Simulation summary

HSE06-D3(BJ)//r2SCAN+rVV10 with a ωB97M-V cluster correction gives the etch step (*Ge)2(*GeH)GeH + HCl(g) → (*Ge)2GeHCl + *GeH2 (HCl breaking the Ge-Ge dimer bond) on (100) germanium with a 2×1 dimer reconstruction and every dimer atom singly H-terminated (lateral cell size: 1.28 nm²) (remark: not checked against measurements) an adsorption energy E_ads before reaction (negative = exothermic) of -0.16 eV and a ΔE (separated reactants → product) of -0.61 eV.
a mean-field microkinetic model on optB88-vdW//rev-vdW-DF2 (worse than guessing on published processes) gives thermal ALD of RuAl on Al-terminated RuAl(100) from Ru(chd)(CO)3, then Al(C2H5)3 (doses: 10 Pa for 2 s then 100 Pa for 10 s, with 5 s purges, chd: 1,3-cyclohexadiene) (remark: this model missed its lab check; growth from the precursor alone may be false; the model has no sink for the precursor's carbon, so any that stays limits growth; no growth of RuAl, with solid Al2O3 favoured; that may be false, as this functional puts deposition too far uphill; the co-reactant alone keeps depositing its own metal; not yet steady) a net Al loading per cycle at T = 200 °C of 0.70 atoms/nm² and a net Ru loading per cycle at T = 200 °C of 0.00 atoms/nm².
LAK on r2SCAN geometries gives an O atom (bonded to 3 In and 1 Zn at 1.96 to 2.28 Å) in In-Ga-Zn oxide (amorphous, 5:1:3 metal atomic ratio) (melt-quench model no. 2, without defects) (remark: such values missed their lab check; a learned potential made the glass) a nuclear quadrupole coupling constant C_Q of ¹⁷O of -1.34 MHz.
LAK on r2SCAN geometries gives a Ga atom (bonded to 4 O at 1.83 to 1.89 Å) (the lower in coupling of 2 such) in non-crystalline Ga-Zn oxide of metal composition Ga:Zn = 1:5 (melt-quench model no. 2, without defects) (remark: such values missed their lab check; a learned potential made the glass; the sign means little, as η is near 1) a ⁷¹Ga NMR quadrupolar coupling parameter C_Q of -13.4 MHz.